When a surface Si atom (bonded to 3 N, and to F of the adsorbate; 0.2 Å below the adsorbate-free surface's top heavy atom; one of 3 alike) beside reacted ClF3 (split into Cl (on N) and 3 × F (on Si)) on adsorbate-free β-Si3N4(0001) (adsorbed at an areal density of 0.67/nm²) is calculated with HSE06 ΔSCF on r2SCAN+rVV10 geometries (remark: its lab check passed, but had no case like this; the surface is metastable, as it has a lower form; other products may be lower), the Si 2p3/2 BE (vs. E_vac of the adsorbate-free surface, one-point calibration to experiment) is 107.41 eV and the Si 2p3/2 core-level shift with respect to the substrate line is 0.60 eV.

We ran RPBE ΔSCF on r2SCAN+rVV10 geometries on a Si atom (in SiH2; bonded to 2 H, and to 4 Mo of the surface) of reacted SiH3Cl (split into SiH2 (on Mo), H (on Mo) and Cl (on Mo)) on bare Mo(110) (coverage 0.89 per nm²) (remark: its lab check passed, but had no case like this; other products may be lower) and found that its BE(Si 2p3/2) relative to the Fermi edge with single-line experimental calibration is 99.20 eV.

We ran PBEsol ΔSCF on r2SCAN+rVV10 geometries on a Si atom (bonded to 3 C and Cl) of intact adsorbed SiMe3Cl on pristine (001) facet of m-HfO2 (adsorbed at an areal density of 0.95/nm²) (remark: its lab check passed, but had no case like this; the surface is metastable, as it has a lower form; at best metastable, as a reacted form is lower; a bond of the surface opens) and found that its Si 2p3/2 BE (vs. E_vac of the adsorbate-free surface, one-point calibration to experiment) is 107.42 eV.

We ran PBEsol ΔSCF on r2SCAN+rVV10 geometries on a surface Si atom (bonded to 3 C, and to O of the adsorbate; 0.1 Å below the adsorbate-free surface's top heavy atom) beside intact adsorbed acetylacetone (enol) on 4H-SiC (11-20), clean (adsorbed at an areal density of 0.93/nm²) (remark: at best metastable, as a reacted form is lower) and found that its Si 2p3/2 BE (vs. E_vac of the adsorbate-free surface, one-point calibration to experiment) is 105.52 eV and its Si 2p3/2 core-level shift with respect to the substrate line is -0.05 eV.

We ran HSE06 ΔSCF on r2SCAN+rVV10 geometries on a Si atom (in C4H13N2Si; bonded to H and 2 N, and to N of the surface) of the adsorbed product of the step N-H* + SiH(NMe2)3 → N-SiH(NMe2)2* + HNMe2 on AlN (10-10) face with all top aluminum sites singly occupied by NH2 and all top nitrogen sites singly occupied by hydrogen (adsorbed at an areal density of 1.08/nm²) (remark: its lab check passed, but had no case like this; the product may have lower forms) and found that its Si 2p3/2 BE (vs. E_vac of the adsorbate-free surface, one-point calibration to experiment) is 105.09 eV.

We ran r2SCAN ΔSCF on r2SCAN+rVV10 geometries on a Si atom (bonded to 4 Br, and to O and Ir of the surface) of intact adsorbed SiBr4 on (2×2)-O_fcc/Ir(111) at θ_O = 0.25 (adsorbed at an areal density of 0.98/nm²) (remark: its lab check passed, but had no case like this; at best metastable, as a reacted form is lower) and found that its BE(Si 2p3/2) relative to the Fermi edge with single-line experimental calibration is 101.37 eV.

We ran PBEsol ΔSCF on r2SCAN+rVV10 geometries on a surface Si atom (bonded to 3 Si, and to W of the adsorbate; 0.2 Å below the adsorbate-free surface's top heavy atom; one of 2 alike) beside reacted WCl5 (split into Cl3W (on Si) and 2 × Cl (on Si)) on unpassivated silicon (100) in the p(2×2) tilted-dimer structure (adsorbed at an areal density of 0.85/nm²) (remark: its lab check passed, but had no case like this; other products may be lower) and found that its Si 2p3/2 BE (vs. E_vac of the adsorbate-free surface, one-point calibration to experiment) is 104.32 eV and its Si 2p3/2 core-level shift with respect to the substrate line is -0.02 eV.

We ran PBEsol ΔSCF on r2SCAN+rVV10 geometries on a surface Si atom (bonded to H, Si and Ge, and to C of the adsorbate; 0.1 Å above the adsorbate-free surface's top heavy atom) beside reacted ZnMe2 (split into CH3Zn (on Ge) and CH3 (on Si)) on Si0.5Ge0.5(100)-(2×1):H with one H per dimer atom (adsorbed at an areal density of 0.82/nm²) (remark: its lab check passed, but had no case like this; one random arrangement of the alloy; other products may be lower) and found that its Si 2p3/2 BE (vs. E_vac of the adsorbate-free surface, one-point calibration to experiment) is 104.40 eV and its Si 2p3/2 core-level shift with respect to the substrate line is 0.32 eV.

We ran RPBE ΔSCF on r2SCAN+rVV10 geometries on a surface Si atom (bonded to 3 Co and 3 Si, and to Si of the adsorbate; level with the adsorbate-free surface's top heavy atom) beside intact adsorbed SiI4 on bare CoSi2(111), ending in a Si-Co-Si trilayer (coverage 0.91 per nm²) (remark: its lab check passed, but had no case like this; at best metastable, as a reacted form is lower) and found that its BE(Si 2p3/2) relative to the Fermi edge with single-line experimental calibration is 99.20 eV and its Si 2p3/2 core-level shift with respect to the substrate line is -0.29 eV.

When a Si atom (in Cl5Si2; bonded to 2 Cl and Si, and to O of the surface) of the adsorbed product of the step O-H* + Si2Cl6 → O-Si(SiCl3)Cl2* + HCl (SiCl3 = trichlorosilyl) on hydroxylated SnO2(110) surface of rutile carrying 4.7 terminal plus 4.7 bridging OH per nm² (adsorbed at an areal density of 0.78/nm²) is calculated with HSE06 ΔSCF on r2SCAN+rVV10 geometries (remark: its lab check passed, but had no case like this; the product may have lower forms), the Si 2p3/2 BE (vs. E_vac of the adsorbate-free surface, one-point calibration to experiment) is 107.56 eV.

When a Si atom (in Cl3Si; bonded to 3 Cl, and to O of the surface) of reacted SiHCl3 (split into Cl3HOSi (with OH from the slab, with no bond to the surface) and H (on Ge)) on Ge(100)-2×1 surface saturated with H–Ge–Ge–OH dimers, all oriented the same way within a row (adsorbed at an areal density of 0.78/nm²) is calculated with HSE06 ΔSCF on r2SCAN+rVV10 geometries (remark: its lab check passed, but had no case like this; other products may be lower), the Si 2p3/2 BE (vs. E_vac of the adsorbate-free surface, one-point calibration to experiment) is 108.41 eV.

We ran HSE06 ΔSCF on r2SCAN+rVV10 geometries on a surface Si atom (bonded to O and 2 C, and to O of the adsorbate; 1.4 Å below the adsorbate-free surface's top heavy atom) beside reacted HCHO (turned into C2H5O (with CH3 from the slab, on Si)) on α-cristobalite SiO2(101) with 2.4 OSiMe3 and 2.4 OH per nm² (coverage 0.61 per nm²) (remark: its lab check passed, but had no case like this; one of several forms of this termination; other products may be lower) and found that its Si 2p3/2 BE (vs. E_vac of the adsorbate-free surface, one-point calibration to experiment) is 106.64 eV and its Si 2p3/2 core-level shift with respect to the substrate line is -1.23 eV.